Computed values

compound & space group & system & theory & room-temperature resistivity [micro-ohm cm] \\
\hline
HfTaGe & Fmmm & - & GGA-PBEsol & 30.5 \\
Cu1 In1 Ti1 Zn1 & #216 & - & GGA-PBEsol & 27.1 \\
TiTaNbRh & F-43m & on the lattice of TiTaMoRh & GGA-PBEsol & 19.8 \\
Ag1 Al2 Ru2 Ti1 & #65 & - & r²SCAN & 20.3 \\
Mo1 V3 & #225 & - & GGA-PBEsol & 14.0 \\
Ag1 Al2 Pt2 Ru1 & #115 & - & r²SCAN & 27.2 \\
Ge2 Ni1 Y1 & #166 & - & r²SCAN & 15.8 \\
Mo1 V2 & #164 & - & r²SCAN & 17.6 \\
Sn1 Ti6 Zn1 & #200 & with the lattice vectors of Ti6ZnGa & GGA-PBEsol & 63.2 \\
Ca1 Cu2 Sc1 Si2 & #164 & with the lattice vectors of CaScCu2Ga2 & r²SCAN & 24.8 \\
Cu1 Sc1 Y1 & #107 & - & r²SCAN & 114.6 \\
MgRu2Ge2 & I4/mmm & - & r²SCAN & 26.4 \\